{"compound": "B2 RuAl", "space_group": "Pm-3m", "system": "+1.2% uniaxial strain along [001]", "method": "LDA+SOC", "average DOS within approximately ±0.2 eV of the Fermi level [states/eV per atom]": 0.798, "average band velocity magnitude at EF [10⁵ m/s]": 5.422}
{"compound": "Li2MnFeO4", "space_group": "P2", "system": "-1.5% biaxial strain in the (001) plane", "method": "DFT (PBE)", "largest atomic spin magnetic moment [μ_B]": 3.502, "E(ε) − E(0) [meV per atom]": 2.741}
{"compound": "SnPb3O4", "space_group": "I4mm", "system": "-1.2% (001) biaxial strain", "method": "rev-vdW-DF2", "hole effective mass (harmonic mean over directions) [m_0]": 2.470, "E(ε) − E(0) [meV per atom]": 2.318, "mean in-plane stress (negative in compression) [GPa]": -1.493}
{"compound": "K3BaSe2I", "space_group": "P4/mmm", "method": "DFT (PBEsol)", "remark": "doubtful: differences from other cells or methods may come from unequal k-meshes, smearings or other settings", "low-frequency dielectric constant": 9.6}
{"compound": "Cu2InScO4", "space_group": "P-3m1", "method": "rev-vdW-DF2+U", "hole effective mass (harmonic mean over directions) [m_0]": 2.961}
{"compound": "CTa2", "space_group": "P-3m1", "system": "in the unit cell of CV2", "method": "DFT (PBE)", "lowest Γ-point phonon frequency excluding acoustic modes (imaginary reported as negative) [1/cm]": 170.6}
{"compound": "ordered W0.75Mo0.25Te2", "space_group": "Pm", "method": "rev-vdW-DF2", "average DOS within approximately ±0.4 eV of the Fermi level [states/eV per atom]": 0.308}
{"compound": "Ru2Al3", "space_group": "I4/mmm", "method": "MACE-MPA-0 (machine-learned potential)", "formation energy from the elements [eV/atom]": -0.70}